With PBEsol, we obtain for the band of the bend of OH bonded to Si (mixed with the Si-O stretch of OH bonded to Si; motion of the slab's own bonds; 3 modes per cell) at the reacting site after the step O-SiMe3* + AlMe3 → O-AlMe2* + SiMe4 (earlier: SiMe3(NMe2) binds at O-H and loses NMe2 as HNMe2) on hydroxylated α-cristobalite SiO2(101) (single silanols, 4.9 OH/nm²) (cell area 1.6 nm²) (remark: not checked against measurements; the product may have lower forms) an infrared intensity I⊥ (per cell, field perpendicular to the surface plane) of 240 km/mol.